According to HSE, the (110) surface of WNi3Zn2 (space group P4/mmm) (3.8 Å film) has a work function φ of 4.22 eV.
According to HSE, the (010) surface of InAlTe3 (space group P21/c) (16.2 Å film) (remark: doubtful: the cells may differ in a second way, such as a distortion that only some of them made, so their differences needn't come from the stated change) has a calculated minimum direct band gap of 1.574 eV.
According to r2SCAN+D4, arsenic dioxide (space group Pnma) (remark: doubtful: it includes the strain energy of another functional's geometry) has an enthalpy of formation of -1.30 eV atom⁻¹. As measured, As2O4 (phase not stated) has a formation enthalpy of -734.8 kJ/mol (298 K).
At the r²SCAN level, the neutral V_{Ni} defect (12-fold site) in HfNi6Si4 (hafnium nickel silicide) (space group P-6m2) (periodic cell with 33 atoms) shows a mean radial displacement of the defect's first coordination shell (positive outward) of -0.043 Å and a greatest distance moved by any host atom of 0.155 Å.
According to r2SCAN+rVV10, the (001) surface of Y5NiSe4 (yttrium nickel selenide) (space group I4/m) (film thickness 11.4 Å) has a work function φ of 3.16 eV.
At the LDA level, SnTl2F2Br4 (space group C2/m) (remark: doubtful: it includes the strain energy of another functional's geometry) shows an enthalpy of formation of -1.61 eV atom⁻¹.
At the r²SCAN level, MgTi2O4 (space group Fd-3m) shows a cell parameter a of 8.454 Å. As measured, it has a = 8.474 Å (spinel, powder).
At the TM level, the Au_{Pt} defect in TiIrPt2 intermetallic (space group P4/mmm) (substitution level 1/16) shows a density of states within about 0.4 eV of the Fermi energy of 0.500 states/eV per atom.
At the rVV10 level, the neutral V_{Se} defect (site 1 of 3) in PtTiSe3Te (space group P3m1) (24-atom supercell, elemental reference states) shows a formation energy E_f of 2.38 eV.
According to HSE12+SOC, the (110) surface of RbAuC2 (space group P4/mmm) (15.8 Å film) has a calculated minimum direct band gap of 2.942 eV.
According to r²SCAN, the neutral V_{Ta} defect in TaWMo2 intermetallic (space group P4/mmm) (32-atom supercell, elemental reference states) has a formation energy E_f of 5.08 eV.
According to LDA, a Ti3SiO(110) slab (space group Cmcm) (film thickness 11.9 Å) (remark: doubtful: it includes the strain energy of another functional's geometry) has a γ_surf of 2.56 J/m^2.